DFT results

With r²SCAN, we obtain for orthorhombic CaPtGa in Pnma, No. 62 (-1% uniaxial strain along [100]) a mean density of states in a window of roughly ±0.4 eV centred on E_F of 0.504 states/eV per atom, an E_strain of 0.464 meV/atom and an axial stress under uniaxial loading (tensile positive) of -0.827 GPa.

With GGA-PBE, we obtain for BaSiN2 in Cmce (-1% uniaxial strain along [010]) a maximum first-shell bond length around nitrogen of 1.790 Å and a ⟨ε_⊥⟩ of 0.208 %.

Experimentally, ZnSe (F-43m) has a shear modulus of 28.5 GPa (polycrystal), a Young's modulus of 70.97 GPa, a Poisson's ratio of 0.29 and a longitudinal speed of sound of 4.27 km/s (298 K). Calculations on zinc selenide (ZnSe) with r2SCAN+D3(BJ) yield a Hill shear modulus of 30.95 GPa, an E_VRH of 80.73 GPa, a relative energy vs. the wurtzite polymorph of -4.72 meV/atom, a Poisson's ratio (Voigt–Reuss–Hill average) of 0.304 and a polycrystalline longitudinal elastic wave velocity v_l of 4.516 km/s.

With CHGNet 0.3.0 (machine-learned potential), we obtain for trigonal ordered Cd0.5Zn0.5Te in P3m1, No. 156 a min. optical phonon freq. at Γ (imag. as negative) of 17.01 1/cm.

Calculations on MnP-type tungsten phosphide in Pnma, No. 62 (-1% uniaxial strain along [100]) with GGA-PBE yield a mean density of states in a window of roughly ±0.2 eV centred on E_F of 0.412 states/eV per atom, an E_strain of 1.101 meV/atom and an axial stress under uniaxial loading (tensile positive) of -2.479 GPa.

Calculations on tetragonal Sr2TiRuO6 in P4/mmm, No. 123 (+1.6% biaxial strain in the (001) plane) with r²SCAN (remark: doubtful) yield a magnetization M of 0.20 μ_B/atom.

Calculations on rhombohedral Ho2Y2Ni9Ge5 in R-3m, No. 166 with GGA-PBE yield a lattice parameter along the a axis of 5.244 Å and a unit-cell edge length c of 34.63 Å.

With r²SCAN, we obtain for a two-dimensional (2D) nanosheet of ordered In0.5Ga0.5S (+2% biaxial strain in its plane) an E_strain of 6.672 meV/atom and a mean in-plane 2D stress (positive = tensile) of 1.804 N/m.

Calculations on VPtSi in F-43m (on the lattice of TaPtSi) with GGA-PBEsol yield a magnetization M of 0.33 μ_B/atom.

With optB86b-vdW, we obtain for cubic Cr2CoGa in Fm-3m, No. 225 a mean density of states in a window of roughly ±0.2 eV centred on E_F of 1.218 states/eV per atom, a Fermi-surface average of v_F of 1.831 10⁵ m/s, a degree of spin polarisation around E_F of 32.44 % and a maximum site-projected spin moment of 2.078 μ_B.

Calculations on SbB3N4 in Imm2 (on the lattice of AlB3N4) with optB88-vdW yield a calculated band gap E_g of 0.00 eV.

Calculations on orthorhombic HoRe2Fe10 in Immm, No. 71 with GGA-PBE yield a formation energy per atom of -0.04 eV atom⁻¹.